First-principles data

PBE predicts that CuAu-ordered InGaP2 in P-4m2 has an alloy formation enthalpy from the F-43m parent compounds InP and GaP of 20.50 meV/atom.